DFT results

| crystal | symmetry | case | functional | result |
|---|---|---|---|---|
| ordered Hf₀.₅Zr₀.₅O₂ | P4̄m2 | +0.8% biaxial strain in the (001) plane | LDA | lattice constant a 3.576 Å; c-axis length 5.090 Å; D_calc 8.516 g/cc; mean nearest-neighbour distance 2.068 Å; shortest Hf nearest-neighbour distance 2.064 Å; largest Hf–ligand distance in the first coordination shell 2.333 Å |
| ordered In₀.₆Ga₀.₄Sb | R3m | -1% biaxial strain in the (0001) plane | PBEsol | lattice constant a 4.454 Å; c-axis length 55.48 Å; D_calc 5.711 g/cc; mean nearest-neighbour distance 2.709 Å; shortest Sb nearest-neighbour distance 2.647 Å; largest Sb–ligand distance in the first coordination shell 2.818 Å |